Simulation summary

TiSi (Cmmm), (010) surface, 12.4 Å film / PBEsol / density of states within about 0.2 eV of the Fermi level: 0.676 states/eV per atom